crystal & symmetry & theory & solar absorptance α_s (flat surface) [%] & −ε_1/ε_2 at 633 nm & optical reflectance for 633 nm light [%] & light transmittance τ_v of a layer of thickness 10 nm under daylight illumination [%] & reflectance contrast between polarisations at 633 nm [points] & plasma frequency anisotropy ω_p,mid/ω_p,max along the principal axes \\
\hline
Nb₅Ga₃ & I4/mcm, No. 140 & r²SCAN & 42 & 0.00 & 53 & 18 & 0 & 0.54 \\